First-principles data

Ba2Ag3In (Cm)
functional: DFT-r2SCAN
mean atomic volume: 29.2 Å³/atom

InGa2N3 (Cmc2_1)
functional: DFT-r2SCAN
remark: no self-trapped carrier was found
EST (hole): 0.00 eV

Ag2CdGeTeSe3 (P1)
functional: r2SCAN+rVV10
mass density: 5.90 g/cm3
E_compound − E_competing phases: 30 meV per atom
E_coh: 3.09 eV/atom

CaSn(BO3)2 (R-3), start: r²SCAN
functional: G0W0 from r2SCAN
minimum direct gap from r²SCAN-based G₀W₀: 7.38 eV
G₀W₀/r²SCAN gap difference Eg(direct) − Eg(fundamental): 0.35 eV